Crystal	System	Theory	Remark	-1/-2 trap level above the valence band edge of amorphous InGa3Zn2O8 [eV]
extra O atom at an interstitial site near the amorphous Al2O3/amorphous InGa3Zn2O8 interface	1.2 Å into the amorphous Al2O3 from interface 2, bonded to 1 Ga + 1 O + 1 Zn at charge +2, bonded to 2 Al + 1 Zn at charge -2	HISS	one site in one model; a metastable level in HSE06; includes a wider rearrangement of the stack; not converged with the cell's size; the same calculation in HSE06 missed its lab check	2.13